DFT-HSE06 run on In2Ga2P2AsSb in C2, superlattice with a 1 + 1 repeat finished: formation energy from the elements = -0.33 eV/atom
DFT-r2SCAN run on GdCuSi in P63/mmc finished: formation energy from the elements = -0.68 eV/atom
DFT-HSE06 run on Mo3Mg in Pm-3n finished: D(E) averaged from about 0.4 eV below to about 0.4 eV above EF = 0.660 states/eV per atom
DFT-r2SCAN run on ZnHgAs2P2 in P2221, superlattice with a 2 + 2 repeat finished: mass density = 5.983 g/cc, mean NN distance = 2.388 Å, a = 4.472 Å, cell length b = 7.457 Å, c = 7.953 Å, mean separation ⟨d⟩ between zinc and its 4 closest neighbors = 2.534 Å
DFT (LDA) run on AgAu6In in P-6m2 (remark: doubtful: it includes the strain energy of another functional's geometry) finished: formation energy from the elements = -0.09 eV/atom
DFT-PBEsol run on TiHfCN in C2/m finished: D(E) averaged from about 0.4 eV below to about 0.4 eV above EF = 0.296 states/eV per atom
DFT-r2SCAN run on SiGeO4 in P21, superlattice with a 4 + 4 repeat finished: average electron effective mass = 0.71 m_e
PET-OMat-S (machine-learned potential) run on Au2NiRhO4 in R-3m, superlattice with a 2 + 2 repeat finished: V/N = 12.5 Å³ per atom
DFT-r2SCAN run on Ca2Pd2Al2SiGe in Pm, superlattice with a 1 + 1 repeat finished: D(E) averaged from about 0.4 eV below to about 0.4 eV above EF = 0.422 states/eV per atom
r2SCAN+rVV10 run on LaNiSiN in P4/nmm finished: formation energy from the elements = -1.24 eV/atom
HISS run on CrSCl, two-dimensional (2D) nanosheet (remark: doubtful) finished: ionization energy = 8.52 eV
DFT-HSE06 run on Cs2TeSeS4 in P1 finished: calculated electronic band gap = 1.89 eV
mTASK run on CsCN in R3m finished: median of the optical transition energies = 15.05 eV
rVV10 run on HfVSe2S2 in P3m1, 4 + 4 superlattice finished: D(E) averaged from about 0.4 eV below to about 0.4 eV above EF = 0.477 states/eV per atom, electron spin polarization in an energy window around EF = 71.81 %, largest on-site spin moment = 1.134 μ_B
HSE06+D3 run on SiP, two-dimensional (2D) nanosheet, 180°-twisted bilayer, P-on-Si stacking finished: calculated electronic band gap = 1.65 eV
DFT-PBEsol run on CuInBr4 in I-4 finished: average electron effective mass = 0.34 m_e